DFT results

DyCo2BC (space group I4mm)
functional: PBEsol
computed band gap: 0.00 eV

ordered Fe2In0.5Ga0.5 (space group P-3m1), (2,2) superlattice
functional: PET-OMat-S (machine-learned potential)
formation enthalpy: 0.06 eV atom⁻¹

Zr2Rh (space group I4/mmm)
functional: WC
electronic DOS in a window of about ±0.4 eV centered on the Fermi energy: 0.845 states/eV per atom

Ga2BiSb (space group P-4m2), (3,3) superlattice
functional: PBEsol
volume per atom: 30.1 Å³/atom

ordered Hf0.5Zr0.5Nb (space group Cmm2)
functional: PBEsol
volume per atom: 19.6 Å³/atom

Nb2AgRuIr2Cu2 (space group Pmmm), (1,1) superlattice
functional: LDA
computed band gap: 0.00 eV

HfFeIrAl (space group F-43m)
functional: HSE06
mass per unit volume: 13.05 g/cm3
average distance from each atom to its closest neighbor: 2.656 Å
cell parameter a: 6.134 Å
average distance d_avg from Al to the 8 nearest atoms: 2.656 Å

Mo4Rh2CoNi (space group Pmm2), (1,1) superlattice
functional: rSCAN
remark: doubtful: the average over energy may be far from the value at the Fermi level itself, and can even change the other way
electronic DOS in a window of about ±0.4 eV centered on the Fermi energy: 0.766 states/eV per atom